According to HSE06, Pd substituting for Pt ($\mathrm{Pd_{Pt}}$) (next to 6 Bi) in Pt$_{2}$Bi$_{3}$Te (P-3) (1 in 12) (remark: doubtful) has a D(E) averaged from about 0.4 eV below to about 0.4 eV above E$_{F}$ of 0.376 states/eV per atom.
According to r²SCAN, Mo6MnTe6 (C2/m) (remark: not the ground state) has a D(E) averaged from about 0.4 eV below to about 0.4 eV above E$_{F}$ of 0.181 states/eV per atom, an electron spin polarization in an energy window around E$_{F}$ of -16.62 % and a maximum site-projected spin moment of 4.424 μ_B.
At the HSE06+D3(BJ) level, P substituting for S ($\mathrm{P_{S}}$) (next to 2 Mo and 1 Zr) in Zr$_{2}$WMoS$_{8}$ (Pmm2) (1 in 16) shows a D(E) averaged from about 0.4 eV below to about 0.4 eV above E$_{F}$ of 0.259 states/eV per atom.
At the MGGAC level, ZrPtGe (Pnma) (remark: doubtful: the average over energy may be far from the value at the Fermi level itself, and can even change the other way) shows a D(E) averaged from about 0.4 eV below to about 0.4 eV above E$_{F}$ of 0.235 states/eV per atom.
At the BEEF-vdW level, TiNb$_{5}$Ni$_{6}$ (Immm) shows a D(E) averaged from about 0.4 eV below to about 0.4 eV above E$_{F}$ of 1.021 states/eV per atom.
At the r2SCAN+rVV10 level, τ-MnAl (P4/mmm) shows a D(E) averaged from about 0.4 eV below to about 0.4 eV above E$_{F}$ of 0.522 states/eV per atom, an electron spin polarization in an energy window around E$_{F}$ of -40.82 % and a maximum site-projected spin moment of 2.850 μ_B. In the lab, MnAl (τ, P4/mmm) shows an ordered moment of 1.94 μB (for Mn).
According to PBEsol, a neutral vacancy on the Pt sublattice ($\mathrm{V_{Pt}}$) (next to 8 Fe and 4 Ni) in Fe$_{3}$Pt$_{2}$Ni$_{3}$ (P4mm) (32-atom cell) has a D(E) averaged from about 0.4 eV below to about 0.4 eV above E$_{F}$ of 1.080 states/eV per atom, an electron spin polarization in an energy window around E$_{F}$ of -35.79 %, a cell spin magnetic moment of 42.8 μ_B and a maximum site-projected spin moment of 2.893 μ_B.
At the rev-vdW-DF2 level, an arsenic dopant on a sulfur site (As_S) (site 4 of 4) in WVS₂Se₂ (P1, triclinic) (site fraction 1/8) (remark: doubtful: the cell may not be fully relaxed) shows a D(E) averaged from about 0.4 eV below to about 0.4 eV above E$_{F}$ of 0.603 states/eV per atom.
According to MGGAC, Ag substituting for Au ($\mathrm{Ag_{Au}}$) in CaMg$_{2}$Au$_{2}$ (P2/m) (1 in 12) has a D(E) averaged from about 0.4 eV below to about 0.4 eV above E$_{F}$ of 0.436 states/eV per atom.
At the PBEsol level, FeCo$_{5}$Ni$_{6}$ (Immm) shows a D(E) averaged from about 0.4 eV below to about 0.4 eV above E$_{F}$ of 1.082 states/eV per atom, an electron spin polarization in an energy window around E$_{F}$ of -66.12 % and a maximum site-projected spin moment of 2.693 μ_B.
At the PBEsol level, V$_{5}$Rh$_{4}$Pd (P4/mmm) shows a D(E) averaged from about 0.4 eV below to about 0.4 eV above E$_{F}$ of 1.051 states/eV per atom.
According to r²SCAN, HfTi$_{4}$C$_{2}$N$_{3}$ (R3m) has a D(E) averaged from about 0.4 eV below to about 0.4 eV above E$_{F}$ of 0.328 states/eV per atom.
According to r2SCAN+rVV10, Ni substituting for Co ($\mathrm{Ni_{Co}}$) in Nb$_{2}$Cr$_{3}$Co (R-3m) (1 in 4) has a D(E) averaged from about 0.4 eV below to about 0.4 eV above E$_{F}$ of 1.253 states/eV per atom.
At the r²SCAN level, I substituting for Se ($\mathrm{I_{Se}}$) in NbMoS$_{3}$Se (P1) (1 in 6) shows a D(E) averaged from about 0.4 eV below to about 0.4 eV above E$_{F}$ of 0.459 states/eV per atom.
At the N12 level, a neutral vacancy on the Rh sublattice ($\mathrm{V_{Rh}}$) (site 1 of 4) in Nb$_{2}$Rh$_{9}$Zn (P4/mmm) (48-atom cell) shows a D(E) averaged from about 0.4 eV below to about 0.4 eV above E$_{F}$ of 0.925 states/eV per atom.
At the HSE06 level, a neutral vacancy on the Ni sublattice ($\mathrm{V_{Ni}}$) (site 2 of 2) in CoNi$_{4}$Si$_{10}$ (C2/m) (45-atom cell) shows a D(E) averaged from about 0.4 eV below to about 0.4 eV above E$_{F}$ of 0.192 states/eV per atom.
According to PBEsol, a neutral Ta-on-Nb antisite in TaNbRu4Co2 (P4/mmm) (32-atom cell) has a D(E) averaged from about 0.4 eV below to about 0.4 eV above E$_{F}$ of 1.059 states/eV per atom.
At the r2SCAN+D3(BJ)+SOC level, Cl substituting for Se ($\mathrm{Cl_{Se}}$) (site 1 of 2) in Sc$_{5}$SbSe$_{4}$ (C2/m) (1 in 12) shows a D(E) averaged from about 0.4 eV below to about 0.4 eV above E$_{F}$ of 0.579 states/eV per atom.
According to PBEsol, Sb substituting for In ($\mathrm{Sb_{In}}$) (site 1 of 2) in In$_{3}$Ga$_{2}$Te$_{5}$ (C2/m) (11.1% Sb) has a D(E) averaged from about 0.4 eV below to about 0.4 eV above E$_{F}$ of 0.420 states/eV per atom.
According to r²SCAN, Ca$_{3}$Ag$_{2}$Al$_{9}$ (C2/m) has a D(E) averaged from about 0.4 eV below to about 0.4 eV above E$_{F}$ of 0.237 states/eV per atom.
According to HSE06, Au substituting for Pd in La2Pd2Pb (P4/mbm) (1 in 12) has a D(E) averaged from about 0.4 eV below to about 0.4 eV above E$_{F}$ of 0.475 states/eV per atom.
At the SG4 level, I substituting for Se ($\mathrm{I_{Se}}$) in Cu$_{5}$Se$_{2}$O (P2$_{1}$/m) (1 in 8) shows a D(E) averaged from about 0.4 eV below to about 0.4 eV above E$_{F}$ of 0.345 states/eV per atom.
At the PBEsol level, Sc substituting for Ga in D03 Fe3Ga (Fm-3m) (12.5% Sc) shows a D(E) averaged from about 0.4 eV below to about 0.4 eV above E$_{F}$ of 0.959 states/eV per atom, an electron spin polarization in an energy window around E$_{F}$ of -26.59 %, a cell spin magnetic moment of 47.18 μ_B and a maximum site-projected spin moment of 2.408 μ_B.
At the r2SCAN+rVV10+SOC level, a neutral C interstitial defect ($\mathrm{C_{i}}$) in Ca$_{2}$Pd$_{3}$Au (R-3m) (24-atom cell) shows a D(E) averaged from about 0.4 eV below to about 0.4 eV above E$_{F}$ of 0.366 states/eV per atom.
At the r²SCAN level, Fr2TaCl6 (Fm-3m) shows a D(E) averaged from about 0.4 eV below to about 0.4 eV above E$_{F}$ of 0.844 states/eV per atom.
At the LDA level, NiBiSe (P2$_{1}$3) shows a D(E) averaged from about 0.4 eV below to about 0.4 eV above E$_{F}$ of 0.505 states/eV per atom.
According to PBEsol, Au substituting for Pt ($\mathrm{Au_{Pt}}$) (site 2 of 2) in α-NbPt$_{3}$ (1 in 24) has a D(E) averaged from about 0.4 eV below to about 0.4 eV above E$_{F}$ of 0.581 states/eV per atom.
According to LAK, MgLa$_{2}$Rh$_{3}$Ge$_{4}$ (P-4m2) has a D(E) averaged from about 0.4 eV below to about 0.4 eV above E$_{F}$ of 0.580 states/eV per atom.
According to r²SCAN, CuAl$_{7}$ (P1) has a D(E) averaged from about 0.4 eV below to about 0.4 eV above E$_{F}$ of 0.331 states/eV per atom.
According to MVS, NbSnS3Se (Pm) has a D(E) averaged from about 0.4 eV below to about 0.4 eV above E$_{F}$ of 0.355 states/eV per atom.
At the HSE06 level, LaYAu$_{2}$Ge$_{2}$ (Imm2) shows a D(E) averaged from about 0.4 eV below to about 0.4 eV above E$_{F}$ of 0.338 states/eV per atom.
According to r²SCAN, Pd substituting for Cu ($\mathrm{Pd_{Cu}}$) in CuO (P4$_{2}$/mmc) (1 in 16) (remark: doubtful: a missing or small moment may come from starting with too little spin, or none) has a D(E) averaged from about 0.4 eV below to about 0.4 eV above E$_{F}$ of 0.552 states/eV per atom.